Computed values

Ru(0001) with one hcp-bound O atom per four top-layer Ru atoms (2×2 periodicity), intact adsorbed CO2, coverage 0.99 per nm² by r²SCAN on r²SCAN+rVV10 geometries -> work function after adsorption 4.92 eV
NH-terminated TiN(111) (1 ML of NH on the sites of the next N layer), adsorbed product of the step N-H* + HfCl4 → N-HfCl3* + HCl, coverage 1.08 per nm² by r²SCAN on r²SCAN+rVV10 geometries (remark: an idealized termination; the product may have lower forms) -> work function after adsorption 5.22 eV